DFT results

Formula  Space group  System  Functional  Remark  Equilibrium activation energy for diffusion by the Al vacancy mechanism, relative to its most stable site (Pt-rich limit) [eV]  Q (V_Al mechanism, equilibrium, Al-rich, from the most stable site) [eV]
PtAl2  Fm-3m  dissolved Be, rich limits set by the pure elements or spontaneous vacancies, ignoring other compounds  r2SCAN  this method missed its lab check  1.95  4.69